DFT results

Compound, Space group, Method, Remark, top zone-centre optical mode [cm⁻¹]
Ca2AlNbO6, Fm-3m, vdW-DF2, without LO-TO splitting, 846